DFT results

Compound  Space group  Functional  Remark  E_form [eV per atom]  observed
InHfF₅  No. 44  DFT-LDA  doubtful: it includes the strain energy of another functional's geometry  -3.3  -
RaAl₂Br₆  No. 146  rev-vdW-DF2  doubtful: it includes the strain energy of another functional's geometry  -1.6  -
RbMgSbCl₆  No. 149  r²SCAN  -  -1.7  -
CrAu₃  No. 221  WC  doubtful: it includes the strain energy of another functional's geometry  0.1  -
AgIn₂AsSe₂  No. 119  PET-OMat-S (machine-learned potential)  -  -0.4  -
Ba₂LuPO₆  No. 225  vdW-DF-cx  -  -3.2  -
BaAs₂  No. 15  OFR2  -  -0.9  -
MgPbSn₄Se₆  No. 10  r²SCAN  -  -0.6  -
Pt₄ZnGa₃Ge₄  No. 215  MACE-MPA-0 (machine-learned potential)  -  -0.5  -
SnGe₃Si₈  No. 156  HSE  doubtful: it includes the strain energy of another functional's geometry  0.1  -
Rh₆Al₂B  No. 225  PET-MAD-S 1.6 (machine-learned potential)  -  -0.6  -
ScAuO₂  No. 166  GGA-PBEsol  -  -2.3  -
TiNbNi  I4mm  RPA@r2SCAN  -  -0.2  -
Be₂Si₂Bi₃Sb  No. 5  HSE  -  0.2  -
AuIn  No. 62  MACE-MPA-0 (machine-learned potential)  -  -0.2  AuIn (phase not stated): formation enthalpy -10.8 kcal/mol (298.15 K)
HgCd₂S₂Se  No. 44  DFT-LDA  -  -0.5  -
TaVB₄  No. 191  r2SCAN+SOC  -  -0.7  -
ordered Ga₀.₅Al₀.₅As₀.₅Sb₀.₅  No. 26  PET-OMAD-S (machine-learned potential)  -  -0.2  -
ZnAlPO  No. 29  r²SCAN  -  -1.2  -
Ti₃V₃MoW₂Co₃  No. 44  rev-vdW-DF2  doubtful: it includes the strain energy of another functional's geometry  -0.2  -
NbV₂RuN₄  No. 156  GGA-PBEsol  -  -0.8  -
La₄Se₃SF₄  No. 42  r²SCAN  -  -3.3  -
bismuth orthotantalate (BiTaO₄)  No. 8  r2SCAN+D3(BJ)  -  -2.3  -
MoRh₂Zn  No. 123  rMS-RPBEl  -  -0.3  -
Y₃Cu₃SiGe₂  No. 189  r²SCAN  -  -0.7  -
Ti₆WO₁₂  No. 148  MS1  -  -2.8  -
TiZrGe  Ima2  GGA-PBEsol  -  -0.7  -
Ta4NiIr7  C2/m  r²SCAN  -  -0.7  -
Ag₂CdSnBr₆  No. 146  GGA-PBEsol  -  -0.7  -
TaNi₂Al  No. 123  HSE  -  -0.4  -
Au2SiTe3  Cmc21  r2SCAN+D3(BJ)  -  0.0  -
FrInTe₂  No. 194  r²SCAN  -  -0.7  -